Calculated properties

compound	symmetry	case	functional	result	experiment
wurtzite AlN(112̄0) slab	-	d_slab = 9.4 Å	GGA-PBEsol	electron affinity χ 2.9 eV	AlN (wurtzite, P63mc): electron affinity 1.9 eV (298 K)
LiScO₂(001) slab	P4₁2₁2	d_slab = 8.2 Å	rSCAN	E_vac − E_VBM 5.3 eV	-
phosgenite-type Pb₂CO₃Br₂	-	Cl_Br (13-fold site), 1 of 8 replaced	DFT-LDA	calculated largest energy gap near the Fermi level 2.721 eV; calculated gap between the highest occupied and lowest unoccupied levels 2.721 eV	-
BiVN₂F₂	Cmmm	-	GGA-PBE	atomic volume 14 Å3/atom	-